r2SCAN gives orthorhombic S4 Y2 Zn1 (121) (Pnma, No. 62) (terminated by half a plane of S over S, half a plane of S and S) a shift of the outer S atoms toward the vacuum, relative to the slab midplane of -0.08 angstrom.
r2SCAN gives the (110) surface of Nb5Ga (Cmmm) (ending in half a plane of Ga over Nb) a shift of the outer Ga atoms toward the vacuum, relative to the slab midplane of -0.28 angstrom.
r2SCAN predicts that cubic Ag1 Li2 Sn1 (110) (F-43m, No. 216) (terminated by Ag1 Li2 Sn1 over Ag1 Li2 Sn1) has a shift of the outer Ag atoms toward the vacuum, relative to the slab midplane of -0.27 angstrom and a shift of the outer Sn atoms toward the vacuum, relative to the slab midplane of 0.10 angstrom.
r2SCAN gives monoclinic Ru1 Sb1 Te1 (100) (P21, No. 4) (terminated by SbTe over 2 Ru) a shift of the outer Te atoms toward the vacuum, relative to the slab midplane of -0.01 angstrom and a shift of the outer Sb atoms toward the vacuum, relative to the slab midplane of -0.20 angstrom.
r2SCAN gives orthorhombic B1 Nb1 Ta1 (001) (Cmcm, No. 63) (terminated by B1 Nb1 Ta1 over B1 Nb1 Ta1) a shift of the outer Ta atoms toward the vacuum, relative to the slab midplane of -0.09 angstrom, a shift of the outer Nb atoms toward the vacuum, relative to the slab midplane of -0.09 angstrom and a shift of the outer B atoms toward the vacuum, relative to the slab midplane of -0.19 angstrom.
r²SCAN+U predicts that rhombohedral lanthanum cobalt manganese oxide (10-11) (terminated by half a plane of Co over O) has a shift of the outer Co atoms toward the vacuum, relative to the slab midplane of -0.43 angstrom.
r2SCAN gives monoclinic Ba2 O3 Zn1 (010) (C2/c, No. 15) (terminated by half a plane of Zn4O2 over Ba2O3) a shift of the outer Zn atoms toward the vacuum, relative to the slab midplane of -0.35 angstrom and a shift of the outer O atoms toward the vacuum, relative to the slab midplane of 0.13 angstrom.
r²SCAN+rVV10 predicts that monoclinic KC6HO4Cl2·2H2O (10-1) (P21/c, No. 14) (terminated by H over O (out of CO), H (out of CHO2), KHO (out of KHOCl), Cl (out of KHOCl), H, CO, CHO2, CH2OCl, C, C2O, C2O, C, CH2OCl, CO2 (out of CHO2), C (out of CO) and KHOCl) has a shift of the outer H atoms toward the vacuum, relative to the slab midplane of -0.55 angstrom.
r2SCAN gives tetragonal Al4 Ba1 (001) (I4/mmm, No. 139) (terminated by half a plane of Ba over Al) a shift of the outer Ba atoms toward the vacuum, relative to the slab midplane of -0.13 angstrom.
r2SCAN predicts that monoclinic O4 Y2 Zn1 (100) (C2/m, No. 12) (terminated by O over O and Y) has a shift of the outer O atoms toward the vacuum, relative to the slab midplane of -0.12 angstrom.
r2SCAN gives the (01-1) surface of Na2Cu2Si4O11 (P-1) (ending in Cu over NaO) a shift of the outer Cu atoms toward the vacuum, relative to the slab midplane of -0.64 angstrom.
r2SCAN gives tetragonal Co4 Mg1 Sc5 (101) (P4/mmm, No. 123) (terminated by Co over Sc and Co) a shift of the outer Co atoms toward the vacuum, relative to the slab midplane of -0.16 angstrom.
r²SCAN+rVV10 gives monoclinic ordered SnTe0.2Se0.8 (101) (C2/m, No. 12) (terminated by Sn5TeSe4 over Sn5TeSe4) a shift of the outer Se atoms toward the vacuum, relative to the slab midplane of -0.22 angstrom and a shift of the outer Te atoms toward the vacuum, relative to the slab midplane of -0.05 angstrom.
r2SCAN predicts that orthorhombic Pr1 Ru1 Sn1 (100) (Pnma, No. 62) (terminated by Pr over Ru) has a shift of the outer Pr atoms toward the vacuum, relative to the slab midplane of -0.18 angstrom.
r²SCAN+rVV10 gives the (100) face of tetragonal K2SeBr6 (potassium hexabromoselenate(IV)) (P4/mnc, No. 128) (terminated by half a plane of Br over half a plane of Br and K2SeBr2) a shift of the outer Br atoms toward the vacuum, relative to the slab midplane of -0.10 angstrom.
r2SCAN gives C15 NdPt2 (100) (terminated by half a plane of Nd over 2 Pt) a shift of the outer Nd atoms toward the vacuum, relative to the slab midplane of -0.22 angstrom.